First-principles data

Q: What does PET-OMat-S (machine-learned potential) give for Ti<sub>3</sub>C<sub>2</sub>Cr (space group P6<sub>3</sub>/mmc, hexagonal)?
A: The formation enthalpy is -0.50 eV/atom.

Q: What does PBE give for Li<sub>2</sub>Mn<sub>3</sub>VO<sub>8</sub> (space group C2/m, monoclinic)?
A: The formation enthalpy is -1.99 eV/atom.

Task: estimate the RPBE result for rock-salt TaC.
Answer: formation enthalpy -0.65 eV/atom
Experiment gives it a formation enthalpy of -144.7 kJ/mol, or -0.7499 eV/atom (298 K).

Q: What does SCAN give for BaFe2ZrO6 (space group R3) (remark: doubtful: it includes the strain energy of another functional's geometry)?
A: The formation enthalpy is -2.59 eV/atom.

Q: What does PBEsol give for TaNbC (space group P-3m1, trigonal)?
A: The formation enthalpy is -0.61 eV/atom.

Task: estimate the PBEsol result for ordered Ga<sub>0.5</sub>Al<sub>0.5</sub>As<sub>0.5</sub>Sb<sub>0.5</sub> (space group Pmm2, orthorhombic).
Answer: formation enthalpy -0.21 eV/atom

Q: What does LAK give for ordered In<sub>0.4</sub>Al<sub>0.6</sub>P<sub>0.8</sub>As<sub>0.2</sub> (space group R3m, rhombohedral) (remark: doubtful: it includes the strain energy of another functional's geometry)?
A: The formation enthalpy is -0.58 eV/atom.

Task: estimate the r2SCAN+D3(BJ)-ATM result for InGaSe<sub>3</sub> (space group R32, rhombohedral).
Answer: formation enthalpy -0.56 eV/atom